Simulation summary

MgRu2Al3 (space group P4/mmm), (101) surface, 11.7 Å film by HISS → calculated band gap 0.0 eV
O2Po (space group Fm-3m, no. 225), Sb-for-Po substitution (Sb_Po), substitution level 1/16 by DFT (r2SCAN) → calculated maximum gap around the Fermi energy 0.796 eV, calculated gap between the highest occupied and lowest unoccupied levels 0.424 eV
CNTa4 (space group C2/m, no. 12), (010)-oriented surface, 6.2 Å slab by hybrid DFT (HSE06) → calculated band gap 0.0 eV
AlNY3 (space group Pm-3m, no. 221), Ge-for-Al substitution (Ge_Al), substitution level 1/7 by MS1 (remark: doubtful: it includes the strain energy of another functional's geometry) → substitution energy -0.3 eV